{"formula": "Mg3STe2", "sg": "P-3m1, No. 164", "xc": "GGA-PBEsol", "calculated band gap [eV]": 0.37}
{"formula": "Al2PCl2Br", "sg": "P2/m, No. 10", "case": "[001], [010] shear strain component = +3%", "xc": "HSEsol", "remark": "doubtful: the cell may not be fully relaxed", "calculated band gap [eV]": 2.68}
{"formula": "tungsten molybdenum oxide W2MoO9", "sg": "Cmmm, No. 65", "case": "biaxial ε∥ = +3.6%, (001) plane", "xc": "GGA-PBE", "calculated band gap [eV]": 0.23}
{"formula": "tantalum arsenide TaAs", "sg": "P-62m, No. 189", "xc": "DFT-LDA", "calculated band gap [eV]": 0.00}
{"formula": "VGeSi", "sg": "Fdd2, No. 43", "case": "uniaxially strained by +1.5% along [100]", "xc": "DFT-LDA", "calculated band gap [eV]": 0.00}
{"formula": "potassium iron telluride KFeTe2", "sg": "C2/c, No. 15", "xc": "HSE", "remark": "doubtful: the step to a band edge, which was taken from another method's bands, may not hold here", "calculated band gap [eV]": 1.32}
{"formula": "PtSSe", "sg": "P3m1, No. 156", "case": "uniaxially strained by +2% along [1-100]", "xc": "optB88-vdW", "calculated band gap [eV]": 0.00}
{"formula": "LuYZrTa intermetallic", "sg": "Pmm2, No. 25", "case": "under 4 GPa", "xc": "TPSS", "calculated band gap [eV]": 0.00}
{"formula": "silver titanium fluoride Ag5Ti2F13", "sg": "C2/m, No. 12", "case": "(001)-plane biaxial strain: +1.5%, cell clamped out of plane", "xc": "r²SCAN+rVV10", "calculated band gap [eV]": 2.15}
{"formula": "half-Heusler YAuSn", "sg": "F-43m, No. 216", "xc": "rev-vdW-DF2", "remark": "doubtful: the gap is so narrow that the bands may be crossed or inverted", "calculated band gap [eV]": 0.11}
{"formula": "Zn3S2Se", "sg": "Cm, No. 8", "case": "uniaxially strained by -2.4% along [100]", "xc": "GLLB-SC", "calculated band gap [eV]": 3.08}
{"formula": "GeTiO4", "sg": "P-421m, No. 113", "case": "keeping the GeSiO4 lattice", "xc": "RPBE", "calculated band gap [eV]": 1.90}
{"formula": "indium aluminum antimonide InAlSb2", "sg": "P-4m2, No. 115", "case": "under 2 GPa", "xc": "GW (G0W0 from LDA)", "calculated band gap [eV]": 1.13}
{"formula": "bismuth aluminum sulfide BiAlS3", "sg": "R3c, No. 161", "case": "under 0.5 GPa", "xc": "GGA-PBEsol", "calculated band gap [eV]": 1.27}
{"formula": "GeSi5N8", "sg": "Pm, No. 6", "case": "biaxial ε∥ = -3%, (001) plane", "xc": "HSE06@PBE", "calculated band gap [eV]": 5.66}
{"formula": "magnesite (MgCO3)", "sg": "R-3c", "xc": "GGA-PBE", "calculated band gap [eV]": 5.02}